Computed values

- In7Te [Fm-3m]: HSE06 hybrid DFT elastic constant C11 30.55 GPa, elastic constant C12 38.96 GPa, elastic constant C44 11.72 GPa
- InAl3SbAs3 [Pmm2]: DFT (PBEsol) (remark: doubtful) mean electronic relative permittivity 11.90, long-wavelength refractive index (mean over directions) 3.449
- YCuS2 [C2/m], on the lattice of YCuSe2: HSE06 hybrid DFT calculated smallest direct gap 2.830 eV, shear modulus (Hill average) 27.63 GPa, Young's modulus (Hill average) 65.17 GPa, Poisson's ratio (Hill average) 0.179, longitudinal speed of sound in a polycrystal 4.300 km/s, transverse speed of sound in a polycrystal 2.688 km/s
- PdMnSeS3 [Cm], +0.8% uniaxial strain along [010]: rev-vdW-DF2 volume 18.0 Å³ per atom
- Pt3Co7Fe2 [Cm], -1% biaxial strain in the (001) plane: HSE12s net moment 1.82 μB per atom
- As4Se3 [R-3m]: DFT-LDA (remark: doubtful: it relaxed to a cell whose proportions differ from the given one's by over 8%) energy of formation -0.10 eV per atom
- CoIr4 [R-3m]: MACE-MPA-0 (machine-learned potential) energy of formation 0.03 eV per atom
- Ni8PtFeMn2 [Cm], -1.6% biaxial strain in the (100) plane: PBEsol+DMFT largest lasting moment of a d shell in the paramagnet 3.417 μB, largest instantaneous moment of a d shell 3.602 μB
- HfZr2S4Se2 [P-3m1]: r²SCAN+D3(BJ) mean electron mass 0.60 electron masses
- M'-type TaLuO4, -1.5% biaxial strain in the (010) plane: HSE06 hybrid DFT calculated band gap 5.71 eV
- C2H9N11O8 [C2/c], at 1.5 GPa: rVV10 (remark: without LO-TO splitting) top optical phonon 3493 cm⁻¹
- Al2Ga2BAs5 [P1], P1 order with 63% unlike pairs: r2SCAN meta-GGA volume 20.8 Å³ per atom
- Nb2La2BaO9 [I4/mmm], -0.5% uniaxial strain along [100]: HSE06 hybrid DFT calculated smallest direct gap 3.177 eV, energy relative to the unstrained cell 0.333 meV/atom, uniaxial stress, positive in tension -1.398 GPa
- Fe6MnGe [P-6m2], +1.2% uniaxial strain along [11-20]: HSE06 hybrid DFT (remark: doubtful: the cells may differ in a second way, such as a distortion that only some of them made, so their differences needn't come from the stated change) density of states within about 0.2 eV of the Fermi level 0.309 states/eV per atom
- ZnLiBN2 [I-4m2]: DFT (PBEsol) static permittivity 6.8
- AuSr2LiO4 [P4/mmm]: vdW-DF2 lowest optical phonon at the zone centre (negative if imaginary) 92.53 cm⁻¹